CdF2, 2D form
functional: DFT (r2SCAN)
formation energy: -2.3 eV/atom

CoAg6Al (space group P4/mmm), +0.75% biaxial strain in the (001) plane
functional: DFT (r2SCAN)
magnetic moment: 0.0 μB/atom

C4H3BrN2 (space group P2_1/c), under 6 GPa
functional: rVV10
lowest optical phonon at the zone centre (negative if imaginary): 36.56 cm⁻¹

CH3N3O2S (space group P-1), [001] axis strained uniaxially by +1%
functional: rVV10
energy relative to the unstrained cell: 0.034 meV/atom
uniaxial stress, positive in tension: 0.091 GPa